Simulation summary

formula, symmetry, system, functional, remark, result
1T-TiTe2, P-3m1, "Nb substituting for Ti, 1 in 9", mBEEF, doubtful: it includes the strain energy of another functional's geometry, substitution energy 1.06 eV
orthorhombic Ca₂Ni₂GaC, Immm, -, r²SCAN+rVV10, -, computed band gap 0.00 eV